First-principles data

* SeBr3 in Cm, at 1 GPa: HSE06+D3 longest distance from Br to its first shell of neighbours 2.714 Å, change in volume -10.79 %
* WSBr4 in P-1, P = 0.5 GPa: HSE06+D3 longest distance from Br to its first shell of neighbours 2.482 Å, change in volume -8.534 %
* C20H28Br2O4 in P21/c, at 2 GPa: HSE06+D3 longest distance from Br to its first shell of neighbours 1.868 Å, change in volume -11.98 %
* Br3F in Cmc21: HSE06+D3 longest distance from Br to its first shell of neighbours 2.890 Å
* KOsOBr4 in C2/m, under uniaxial strain of -0.8% in the [001] direction: r2SCAN+D3(BJ) longest distance from Br to its first shell of neighbours 2.524 Å, mean transverse strain 0.183 %
* Ti2Cl3Br3 in Amm2, under biaxial strain of +3% in the (010) plane: r2SCAN+D3(BJ) longest distance from Br to its first shell of neighbours 2.600 Å, strain normal to the (010) plane -1.298 %
* C6Br4O6Ru2 in C2/m, P = 8 GPa: HSE06+D3 longest distance from Br to its first shell of neighbours 2.511 Å, change in volume -24.80 %
* HgGaBr4 in P-1, +4.5% biaxial strain in the (001) plane: HSE06+D3 longest distance from Br to its first shell of neighbours 2.610 Å, strain normal to the (001) plane -2.646 %
* WCl3Br in C2/m, P = 1.5 GPa: r2SCAN+D3(BJ) longest distance from Br to its first shell of neighbours 2.639 Å, change in volume -6.077 %
* C26H12Br4GaS14 in P21/m, -0.8% biaxial strain in the (001) plane: r2SCAN+D3(BJ) longest distance from Br to its first shell of neighbours 2.342 Å
* C7BrF4N in Pna21, P = 4 GPa: HSE06+D3 longest distance from Br to its first shell of neighbours 1.842 Å, change in volume -18.35 %
* CsUO3Br in P21/m, +1% uniaxial strain along [010]: r²SCAN longest distance from Br to its first shell of neighbours 3.139 Å, mean transverse strain -0.263 %
* InBr (indium bromide) in Cmcm: GGA-PBEsol longest distance from Br to its first shell of neighbours 3.210 Å
* C13H11Br2N2Sb in Cm, under biaxial strain of +1.6% in the (001) plane: r²SCAN longest distance from Br to its first shell of neighbours 2.997 Å
* LiSb3O4Br2 in Amm2, under biaxial strain of -2% in the (100) plane: HSE longest distance from Br to its first shell of neighbours 4.181 Å, strain normal to the (100) plane 0.464 %
* MoBr4 (molybdenum bromide) in C2/m, under uniaxial strain of -0.8% in the [001] direction: r2SCAN+rVV10 longest distance from Br to its first shell of neighbours 2.653 Å
* Ga2IBr in C2/m, under biaxial strain of -0.8% in the (001) plane: HSE06+D3 longest distance from Br to its first shell of neighbours 2.557 Å, strain normal to the (001) plane 0.697 %
* C5H5BrNO4Re in P-1, at 3 GPa: rVV10 longest distance from Br to its first shell of neighbours 1.896 Å, change in volume -11.58 %
* C10H10Br4 in P21/c, P = 6 GPa: r2SCAN+D3(BJ) longest distance from Br to its first shell of neighbours 1.975 Å, change in volume -19.38 %
* AuSe2Br6 in P-1: r2SCAN+D3(BJ) (remark: doubtful) longest distance from Br to its first shell of neighbours 2.540 Å
* SiH2Br2 in C2/c, P = 6 GPa: HSE06+D3 longest distance from Br to its first shell of neighbours 2.211 Å, change in volume -34.36 %
* C14H10Br2 in P21/c, P = 1 GPa: HSE06+D3 longest distance from Br to its first shell of neighbours 1.900 Å, change in volume -7.527 %